PbSc2Sb (Cmcm); HSE06; calculated band gap: 0.00 eV